formula  symmetry  functional  result
rhombohedral PbB$_{2}$HfSe$_{6}$  R$\bar{3}$, No. 148  PBEsol  bulk modulus B$_{0}$ 50 GPa
orthorhombic AgPtCuAl  Pmmm, No. 47  OFR2  formation energy from the elements -0.36 eV atom⁻¹